Computed values

- Re<sub>2</sub>La<sub>3</sub>O<sub>10</sub> [C2/m]: r2SCAN shifted to the HSE06 gap refractive index n (λ → ∞) 2.54, clamped-ion dielectric permittivity ε(∞) 6.47, n(589 nm) 2.10, long-wavelength Δn 0.424, double refraction for 589 nm light 0.458, direct absorption onset at α = 1 μm⁻¹ 1.42 eV